First-principles data

## KAuCl2(010) surface in C2/m, 14.8 Å film
r2SCAN+SOC results
remark: doubtful: it includes the strain energy of another functional's geometry
surface energy γ: 0.12 J/m^2